Simulation summary

Al2AsSb (Cm), Sn substituting for Sb (site 1 of 3), 1 in 8 by TM (remark: doubtful: it includes the strain energy of another functional's geometry) -> substitution energy 0.42 eV